Calculated properties

## clean RuAl(110), Mo atom (bonded to 6 F, and to Ru of the surface) of intact adsorbed MoF6, coverage = 1.00/nm2
RPBE ΔSCF on r2SCAN+rVV10 geometries results
remark: not checked against measurements; partly dissociated, with a bond stretched by over 18%; at best metastable, as a reacted form is lower; less sure for a transition metal in a compound
core-level Mo 3d5/2 binding-energy shift (relative to Mo bonded to 6 F in gaseous MoF6, after adding the adsorbate-free surface's work function): -8.27 eV

## SiH3N(CH3)2–TiSi2(131) adsorption system (Strukturbericht C54 substrate, Si/Ti termination, Miller indices in the a < b < c setting)
detailed balance with unit sticking on RPBE//rev-vdW-DF2 results
remark: the same calculation in rev-vdW-DF2 missed its lab check on binding energies; some starts fell apart, so it may be short-lived
log10 of the desorption rate constant in s⁻¹ (200 °C): 12.0
log10 of the desorption rate constant in s⁻¹ (300 °C): 13.1
log10 of the desorption rate constant in s⁻¹ (400 °C): 13.8

## rearranged, initially bare m-HfO2(001) slab with O replaced at an areal density of 2.8 nm⁻² by 2 Br per O, removal of one surface atom as HfBr4(g), A = 1.05 nm² per surface cell
RPBE//r2SCAN+rVV10 results
remark: not checked against measurements; a rebuilt layer, which a real surface needn't reach; an upper bound
removal energy (at the easiest site found, with any ligands taken from the surface): 1.52 eV

## associated pair of Mg-on-Al and Hf-on-Al defects in wurtzite AlN, located at the 180° domain wall with wall plane (11-20), one defect pair per 107 Å² of armchair inversion boundary, overall charge 0, nonpolar parent-cell positions (0.333, 0.667, 0) and (-0.333, 0.333, -0.5)
r2SCAN+rVV10 results
shortest bond of Hf (in its preferred domain): 2.00 Å
Bader charge of Hf (in its preferred domain): 2.33 e

## Ru(0001) with its terrace covered by 4.0 Cl per nm², etch step *RuCl2 + *Cl → RuCl3(g) (the Ru is an adatom, and takes Cl from the terrace), A = 1.01 nm² per surface cell
r2SCAN+rVV10 results
remark: not checked against measurements; other bonds change too
reaction energy (to the adsorbed products, before desorption): 0.40 eV

## gas-phase reaction AuCl(N2) → AuCl + N2
a collision-limit estimate on ωB97M-V//PBE0-D3(BJ) results
remark: not checked against measurements
log10 of an upper bound on the high-pressure rate constant in s⁻¹ (200 °C): 6.8
log10 of an upper bound on the high-pressure rate constant in s⁻¹ (300 °C): 8.6
log10 of an upper bound on the high-pressure rate constant in s⁻¹ (400 °C): 9.9

## disordered RuO2 on Ru(0001) with an OH density of 3.8 nm⁻² (ruthenium native-oxide model), full inhibitor layer of (dimethylamino)trimethylsilane (bound by SiMe3(NMe2) + H* → SiC3H9* + C2H7N), 1.57 nm² supercell, coverage of 2.5 molecules/nm²
r2SCAN+rVV10 results
remark: one patch of a glass that a learned potential made
diameter of the widest opening once the most weakly held molecule is removed: 6.3 Å
fraction of the surface covered by the molecules' van der Waals spheres: 0.79
diameter of the widest opening: 2.2 Å
mean height of the molecules' top atoms above the surface: 3.4 Å

## clean W(110), reaction [C2H5O]* + Mo(CO)6 → [C2H5O]Mo(CO)5* + CO at a full inhibitor layer of ethanol (bound by EtOH → C2H5O* + ½ H2; 6.7 per nm²), slab cell with a surface area of 1.48 nm²
optB88-vdW//r2SCAN+rVV10 results
remark: not checked against measurements; from a constrained structure, not a true saddle
transition-state energy (relative to the separated reactants): 4.43 eV
activation barrier (from the adsorbed state): 4.97 eV

## amorphous In-Ga-Zn oxide (In:Ga:Zn = 5:1:6), O atom (bonded to 3 In and 1 Zn at 2.06 to 2.24 Å), defect-free, quenched sample 4
DFT (r2SCAN) results
remark: such values missed their lab check; a learned potential made the glass
quadrupole coupling C_Q of ¹⁷O: 2.31 MHz
field-gradient asymmetry η: 0.63

## isolated ZnO(0001) slab of 3 cation planes built from the P6_3mc wurtzite phase, 2×2 cell (36 Å²), adsorbed ion pairs at 2 per cell, F⁻ on the positive face, H⁺ on the negative face
HSE06 on r2SCAN+rVV10 geometries results
remark: this method missed its lab check; sensitive to the arrangement of H; the k-mesh can miss a band edge
ionisation energy (from the bulk band edge, polarization's positive face): 7.58 eV
ionisation energy (from the bulk band edge, polarization's negative face): 5.86 eV

## non-crystalline In–Ga–Zn oxide with [In]:[Ga]:[Zn] = 1:1:4, O atom (bonded to 4 Zn at 1.97 to 2.03 Å), non-defective cell, melt-quench realization 3
DFT (r2SCAN) results
remark: such values missed their lab check; a learned potential made the glass
quadrupole coupling C_Q of ¹⁷O: -2.88 MHz
field-gradient asymmetry η: 0.26

## SrTiO3 with the perovskite structure, monoclinic Cc structure, (001) film constrained to the SrRuO3 lattice
HSE06 on r2SCAN+rVV10 geometries results
remark: not checked against measurements; its symmetry isn't settled
computed band gap: 3.5 eV

## the gas-phase silylation WOF4 + Si2H6 → WO(SiH3)F3 + SiH3F
ωB97M-V//ωB97X-D3(BJ) results
remark: not checked against measurements; DFT didn't confirm the whole path; part of the path wasn't followed, so the barrier may be higher
transition-state enthalpy at 298 K (relative to the separated reactants, singlet path): 132.4 kJ/mol

## gas-phase dissociation RhCp(CO)(NMe3) → RhCp(CO) + NMe3
PBE0-D3(BJ)//ωB97X-D3(BJ) results
remark: not checked against measurements; a ground state's spin is unsure
bond dissociation energy at 0 K: 1.41 eV

## Co at the Σ27 (115)[1-10] symmetric tilt grain boundary in fcc Cu, 1.0 solute atoms per nm²
DFT-PBEsol results
remark: the same calculation in r2SCAN missed its lab check; may depend on the cell's size; the solute's site lies off the boundary plane
segregation energy from its most stable site in bulk Cu (negative if bound) (most stable site): 0.10 eV

## WC (P-6m2, hexagonal), free-standing [2-1-10] nanowire (d = 1.54 nm), 52 atoms per unit cell, composition W26C26, T = 300 K, transport along the wire axis
DFT (r2SCAN) results
remark: not checked against measurements; magnetic here, unlike the bulk, perhaps spuriously; functionals differ widely on its moments; its moments gain little, and may vanish with more k-points; the k-mesh may miscount a channel
ballistic conductance (Fermi level shifted by -0.2 eV): 11.7 G₀
ballistic conductance (Fermi level shifted by -0.1 eV): 11.3 G₀
ballistic conductance (Fermi level shifted by +0.1 eV): 11.4 G₀
ballistic conductance (Fermi level shifted by +0.2 eV): 11.4 G₀